formula  space group  method  result
MgPtF6  C2/m  r2SCAN+rVV10  hole mass 8° off [10−1] 2.8 mₑ; hole mass 8° off [101] 3.7 mₑ
ErZnAsO  P4/nmm  r²SCAN  hole effective mass mh* in the (001) plane 0.28 mₑ; effective mass of holes in the c direction 1.9 mₑ
tetragonal PbTiO4  I41md  r²SCAN  hole effective mass mh* in the (001) plane 1.7 mₑ; effective mass of holes in the c direction 2.7 mₑ
monoclinic InGa2N3  Cc  r²SCAN  mh* (4° from c*) 0.68 mₑ; mh at 4° to [100] 1.2 mₑ; b-axis hole effective mass 1.6 mₑ
LaCeBr5  P21/m  r2SCAN+U  mh at 2° to [100] 2.4 mₑ; b-axis hole effective mass 4.0 mₑ; mh* (2° from c*) 18 mₑ
monoclinic Ba3Al2P4  C2/c  r2SCAN+rVV10  mh* (9° from c*) 0.24 mₑ; b-axis hole effective mass 1.5 mₑ; mh at 9° to [100] 3.2 mₑ
trigonal KNaAg2Se2  P-3m1  r2SCAN+rVV10  hole effective mass mh* in the (001) plane 0.30 mₑ; effective mass of holes in the c direction 4.0 mₑ
monoclinic zinc orthotitanate  C2  r²SCAN  mh* (19° from c*) 3.2 mₑ; mh at 19° to [100] 6.1 mₑ; b-axis hole effective mass 10 mₑ
triclinic C18H36I20N4  P-1  r2SCAN+rVV10  b-axis hole effective mass 0.77 mₑ; hole effective mass mh* at 3° from [001] 21 mₑ; hole effective mass at 2° from the normal to the bc plane 31 mₑ
monoclinic Sm2TmIn3Se6  C2/m  r2SCAN+rVV10  effective mass of holes along c* 0.13 mₑ; a-axis hole mass mh,a 0.36 mₑ; b-axis hole effective mass 0.37 mₑ
triclinic C24H28N4O4  P-1  r2SCAN+rVV10  hole effective mass mh* at 4° from [001] 6.4 mₑ; hole effective mass at 6° from the normal to the bc plane 38 mₑ
BaAgP  I41md  r2SCAN+rVV10  hole effective mass mh* in the (001) plane 1.5 mₑ; effective mass of holes in the c direction 0.19 mₑ